Computed values

formula, space group, case, method, remark, result
MoRu2Co, P4/mmm, on the lattice of TaRu2Co, DFT-r2SCAN, -, density of states N(E) averaged over approximately EF ± 0.2 eV 0.796 states/eV per atom; Fermi velocity averaged over the Fermi surface 4.345 10⁵ m/s; DOS spin polarization near EF -23.97 %; largest on-site spin moment 1.022 μ_B; isotropically averaged Drude plasma energy 6.114 eV; ab-plane unscreened plasma frequency 6.028 eV
magnesium germanide MgGe5, #189, -, DFT-r2SCAN, -, density of states N(E) averaged over approximately EF ± 0.2 eV 0.415 states/eV per atom
Cu-Al compound Cu3Al5, #187, at the lattice parameters of Ag3Al5, DFT-r2SCAN, -, density of states N(E) averaged over approximately EF ± 0.2 eV 0.322 states/eV per atom
ordered SrMg0.5Zn0.5, #123, shear strain of +1.12% between the [100] and [001] directions, DFT (LDA), -, density of states N(E) averaged over approximately EF ± 0.2 eV 0.766 states/eV per atom; Fermi velocity averaged over the Fermi surface 4.187 10⁵ m/s
NbZr3CN3, #25, -, MS1, "doubtful: the k-mesh, or the interpolation on it, may be too coarse", density of states N(E) averaged over approximately EF ± 0.2 eV 0.324 states/eV per atom
calcium palladium boride CaPd3B, #99, shear strain of +4.5% between the [001] and [110] directions, mBEEF, -, density of states N(E) averaged over approximately EF ± 0.2 eV 0.386 states/eV per atom; strain energy 1.430 meV per atom; tangential stress 0.636 GPa
InAl2NSb2, #44, -, MVS, -, density of states N(E) averaged over approximately EF ± 0.2 eV 0.025 states/eV per atom
Nb-Pt-Cu compound NbPtCu4, #216, +1.6% (110) biaxial strain, DFT-r2SCAN, -, density of states N(E) averaged over approximately EF ± 0.2 eV 0.578 states/eV per atom; strain energy 6.866 meV per atom; direction-averaged in-plane stress σip (positive for tension) 5.213 GPa
Ti4TaCo3, P4/mmm, +1.6% uniaxial strain along [110], rMS-RPBEl, -, density of states N(E) averaged over approximately EF ± 0.2 eV 0.989 states/eV per atom; strain energy 1.514 meV per atom; uniaxial tensile stress (negative in compression) 2.581 GPa
ordered Hf0.25Zr0.75P, #221, -, DFT-PBEsol, -, density of states N(E) averaged over approximately EF ± 0.2 eV 0.406 states/eV per atom
Ir-Ni-Cu compound IrNiCu2, #99, -, WC, -, density of states N(E) averaged over approximately EF ± 0.2 eV 1.058 states/eV per atom; Fermi velocity averaged over the Fermi surface 2.757 10⁵ m/s
In2SbTe, #123, -, DFT-HSE06, -, density of states N(E) averaged over approximately EF ± 0.2 eV 0.260 states/eV per atom; Fermi velocity averaged over the Fermi surface 11.92 10⁵ m/s
Cu3Ni, Pmm2, -, DFT-r2SCAN, -, density of states N(E) averaged over approximately EF ± 0.2 eV 0.510 states/eV per atom; Fermi velocity averaged over the Fermi surface 4.708 10⁵ m/s; isotropically averaged Drude plasma energy 5.848 eV; direction-averaged ρλ 8.184 10⁻¹⁶ Ω m²
ordered Sn0.5Ge1.5C, #156, -1.6% (0001) biaxial strain, DFT-PBEsol, -, density of states N(E) averaged over approximately EF ± 0.2 eV 0.205 states/eV per atom; strain energy 5.732 meV per atom; direction-averaged in-plane stress σip (positive for tension) -3.122 GPa
Ge3Sn, P3m1, -, DFT-HSE06, -, density of states N(E) averaged over approximately EF ± 0.2 eV 0.020 states/eV per atom
Rb-Sr-Mg-In compound RbSrMgIn, #216, at the lattice parameters of BaSrMgIn, BEEF-vdW, -, density of states N(E) averaged over approximately EF ± 0.2 eV 0.944 states/eV per atom; Fermi velocity averaged over the Fermi surface 4.105 10⁵ m/s